First-principles data

We ran DFT-PBEsol on rhombohedral Ta2NiAl3 (space group R-3m) and found that its electronic density of states near the Fermi level (within about 0.4 eV) is 0.560 states/eV per atom.
When a neutral Ag vacancy (V_Ag) in cubic BaSrPdAg (space group F-43m) (32-atom cell) is calculated with DFT-HSE06, the electronic density of states near the Fermi level (within about 0.4 eV) is 0.484 states/eV per atom.
We ran optB88-vdW on substitutional Hf on the Sc site (Hf_Sc) in cubic Mg7Sc (space group Fm-3m) (1 in 8) and found that its electronic density of states near the Fermi level (within about 0.4 eV) is 0.710 states/eV per atom.
We ran DFT-r2SCAN on substitutional S on the Se site (S_Se) in hexagonal Nb3MnSe6 (space group P6_322) (1 in 24) and found that its electronic density of states near the Fermi level (within about 0.4 eV) is 0.379 states/eV per atom, its degree of spin polarisation around EF is 40.39 %, its M_tot per cell is 17.33 μB and its highest spin magnetic moment among all atomic sites is 4.328 μB.
We ran HISS on the neutral Sn self-interstitial (Sn_i) in trigonal Zr6PdSn2 (space group P31m) (27-atom cell) and found that its electronic density of states near the Fermi level (within about 0.4 eV) is 0.549 states/eV per atom.
When a neutral Be vacancy (V_Be) (14-fold site) in tetragonal Be12Nb (space group I4/mmm) (52-atom cell) is calculated with DFT-HSE06, the electronic density of states near the Fermi level (within about 0.4 eV) is 0.180 states/eV per atom.
We ran DFT-r2SCAN on substitutional In on the Ge site (In_Ge) in tetragonal BaPdGeSi2 (space group I4mm) (1 in 5) and found that its electronic density of states near the Fermi level (within about 0.4 eV) is 0.327 states/eV per atom.
We ran DFT (LDA) on substitutional Sb on the Si site (Sb_Si) (12-fold site) in C49-TiSi2 (1 in 36) and found that its electronic density of states near the Fermi level (within about 0.4 eV) is 0.323 states/eV per atom.
We ran rVV10 on monoclinic V3Cr (space group C2/m) and found that its electronic density of states near the Fermi level (within about 0.4 eV) is 1.230 states/eV per atom.
When tetragonal CrRu8 (space group I4/mmm) is calculated with MS-B86bl, the electronic density of states near the Fermi level (within about 0.4 eV) is 1.102 states/eV per atom.
We ran r2SCAN+SOC on a neutral Te vacancy (V_Te) (site 2 of 2) in tetragonal In4BiTe3 (space group I4/mmm) (32-atom cell) and found that its electronic density of states near the Fermi level (within about 0.4 eV) is 0.365 states/eV per atom.
When BaAg2CuF8 (space group I-4) is calculated with r2SCAN+rVV10, the electronic density of states near the Fermi level (within about 0.4 eV) is 0.237 states/eV per atom, the degree of spin polarisation around EF is 8.79 % and the highest spin magnetic moment among all atomic sites is 0.737 μB.
When Na substituting for Nb in A15 Nb3Sn (space group Pm-3n) (1 in 24) is calculated with DFT-PBEsol, the electronic density of states near the Fermi level (within about 0.4 eV) is 0.996 states/eV per atom.
We ran mBEEF on rhombohedral Ca4Ag3Ge (space group R-3m) and found that its electronic density of states near the Fermi level (within about 0.4 eV) is 0.420 states/eV per atom.
We ran DFT-HSE06 on substitutional Pt on the Ni site (Pt_Ni) (next to 10 Ni and 2 Rh) in cubic RhNi7 (space group Fm-3m) (1 in 28) (remark: doubtful: the cells may be in different spin or electronic states, so their differences needn't come from the stated change) and found that its electronic density of states near the Fermi level (within about 0.4 eV) is 0.337 states/eV per atom, its degree of spin polarisation around EF is -23.23 %, its M_tot per cell is 27.12 μB and its highest spin magnetic moment among all atomic sites is 1.081 μB.
When substitutional Li on the Pd site (Li_Pd) in monoclinic Pd2Cu3 (space group C2/m) (1 in 12) is calculated with DFT-r2SCAN, the electronic density of states near the Fermi level (within about 0.4 eV) is 0.341 states/eV per atom.